When Ba5Ru2O10 (space group C2221) is calculated with r2SCAN and HSE06, the electronic permittivity is 4.54, the ionic permittivity is 16.4, the refractive index is 2.13, the birefringence is 0.143, the reflectance below the gap is 0.130 and the electronic polarisability is 35.8 Å³ per formula unit.

We ran r2SCAN+rVV10 and HSE06 on K3Pb2Cl8 (space group P-1, No. 2) and found that its electronic permittivity is 2.65, its ionic permittivity is 5.23, its refractive index is 1.63, its birefringence is 0.238, its reflectance below the gap is 0.057 and its electronic polarisability is 40.2 Å³ per formula unit.

We ran r2SCAN and r2SCAN+rVV10 on Sr4BiAsO (space group I4mm, No. 107) and found that its electronic permittivity is 7.35, its ionic permittivity is 11.1, its refractive index is 2.71, its birefringence is 0.086, its reflectance below the gap is 0.213 and its electronic polarisability is 33.4 Å³ per formula unit.

When RhS2O6F2 (space group P-1, No. 2) is calculated with r2SCAN+rVV10 and HSE06, the electronic permittivity is 2.58, the ionic permittivity is 1.32, the refractive index is 1.60, the birefringence is 0.152, the reflectance below the gap is 0.054 and the electronic polarisability is 12.0 Å³ per formula unit.

When CoV5O12 (space group P1, No. 1) is calculated with HSE06, the electronic permittivity is 7.11, the refractive index is 2.67, the birefringence is 0.613, the reflectance below the gap is 0.206 and the electronic polarisability is 38.6 Å³ per formula unit.

When C2H12N6O8S2Zn (space group I-42d, No. 122) is calculated with HSE06, the electronic permittivity is 2.30, the refractive index is 1.52, the birefringence is 0.003, the reflectance below the gap is 0.042 and the electronic polarisability is 22.6 Å³ per formula unit.

When BaSmCuS3 (space group Cmcm, No. 63) is calculated with r2SCAN, the electronic permittivity is 6.11, the ionic permittivity is 8.56, the refractive index is 2.47, the birefringence is 0.186, the reflectance below the gap is 0.180 and the electronic polarisability is 21.6 Å³ per formula unit.

When Ag3AsSe3 (space group R3c, No. 161) is calculated with HSE06, the electronic permittivity is 8.04, the refractive index is 2.84, the birefringence is 0.337, the reflectance below the gap is 0.229 and the electronic polarisability is 28.1 Å³ per formula unit.